| compound | case | functional | remark | BE(Hf 4f7/2) relative to E_vac of the surface prior to adsorption (single-line experimental calibration) [eV] |
|---|---|---|---|---|
| a-HfO2 with OH coverage of 6.7 nm⁻² | surface Hf atom (bonded to 6 O, and to N of the adsorbate; 3.0 Å below the adsorbate-free surface's top heavy atom) beside the adsorbed product of the step O-H* + ZrCp(NMe2)3 → O-Zr(C5H5)(NMe2)2* + HNMe2, adsorption density 0.84 nm⁻² | HSE06 ΔSCF on r²SCAN+rVV10 geometries | its lab check passed, but had no case like this; one small patch, and a learned potential made the glass; its calibration, in a metal, may not carry over; the product may have lower forms; less sure for a transition metal in a compound | 20.92 |